{"compound": "CrB-type ScSi", "space_group": "Cmcm", "system": "Na substituting for Sc, 1 in 14", "method": "DFT-r2SCAN", "unit-cell parameter a [Å]": 4.022, "unit-cell parameter b [Å]": 9.917, "lattice parameter c [Å]": 3.667, "mean distance between the dopant and its 7 nearest neighbours [Å]": 2.894, "lattice volume change on a per-atom basis [%]": 1.099}